Calculated properties

CePt2Zn3 (P6/mmm)
functional: GGA-PBEsol
cell volume per atom: 17.1 Å^3/atom

ordered LiVSe1.5S0.5 (P3m1)
functional: DFT-LDA
conduction-band effective mass: 0.98 m0

manganese cobalt aluminum germanide (Mn2Co4AlGe) (P4/mmm)
functional: GGA-PBEsol
magnetization M: 1.13 Bohr magnetons per atom

intermetallic ZrIrGa5 (P4/mmm)
functional: GGA-PBEsol
E_f: -0.51 eV per atom

C13H9NSe (P212121), at 4 GPa
functional: MACE-MPA-0+D3(BJ) (machine-learned potential)
remark: without LO-TO splitting
maximum zone-center phonon frequency (no LO-TO splitting): 3211 cm-1

Hf2Co6B (Fm-3m), +1.5% biaxial strain in the (001) plane, other dimensions held
functional: GGA-PBEsol
magnetization M: 0.27 Bohr magnetons per atom

intermetallic Au3Mg4 (I4/mmm)
functional: PET-OMat-S (machine-learned potential)
compression modulus: 64 GPa

Ag2BiSbSe4 (Cmme)
functional: HSE
remark: doubtful: it includes the strain energy of another functional's geometry
E_f: -0.23 eV per atom

calcium lanthanum selenide (CaLaSe2) (P4/mmm), (001) plane strained biaxially by -1.5%
functional: r²SCAN+SOC
mean density of states in a window of roughly ±0.2 eV centred on EF: 0.332 states/eV per atom
average Fermi velocity: 7.258 10⁵ m/s
strain energy: 6.742 meV/atom
mean in-plane stress (negative in compression): -2.727 GPa

Nb2VSi2 (P4/mbm)
functional: PET-OMat-S (machine-learned potential)
Voigt–Reuss–Hill shear modulus: 110.2 GPa
Young's modulus (Voigt–Reuss–Hill average): 276.5 GPa
elastic stiffness coefficient c11: 307.8 GPa
elastic stiffness coefficient c12: 131.0 GPa
elastic stiffness coefficient c13: 128.9 GPa
elastic stiffness coefficient c33: 295.0 GPa

K2ZrTaO6 (Fm-3m), +0.75% biaxial strain in the (001) plane
functional: SevenNet-l3i5 (machine-learned potential)
strain energy: 1.689 meV/atom
mean in-plane stress (negative in compression): 2.514 GPa

intermetallic MnCo2Tl3 (P4/mmm)
functional: r²SCAN
mean density of states in a window of roughly ±0.2 eV centred on EF: 0.797 states/eV per atom
electron spin polarization in an energy window around EF: -54.60 %
largest on-site spin moment: 4.383 μ_B